First-principles data

3C-SiC [F-43m], Re on Si's site, with the pure elements as reservoirs / rev-vdW-DF2 with HSE06 band edges (remark: not checked against measurements) / formation energy for EF in the middle of the band gap: 4.18 eV / stable charge state q at midgap EF: 1 e
cubic indium monoarsenide [F-43m, no. 216], Rh_In center, Δμi = 0 for all elements, relative to the elemental phases / rev-vdW-DF2 with HSE06 band edges (remark: a lower state may be missing; not checked against measurements) / formation energy for EF in the middle of the band gap: 1.23 eV / stable charge state q at midgap EF: 1 e